Calculated properties

YYbAl2O6 (space group No. 164) (+3.6% shear deformation between [1-100] and [0001]) was studied in SevenNet-0 (machine-learned potential), where its total energy per atom referenced to zero strain equals 3.249 meV/atom and its shearing stress (τ) equals 2.444 GPa.

hexagonal zinc(II) sulfide (-1.2% (11-20) biaxial strain) was studied in Stillinger-Weber (force field), where its total energy per atom referenced to zero strain equals 1.815 meV/atom and its mean in-plane normal stress in the tension-positive convention equals -1.303 GPa.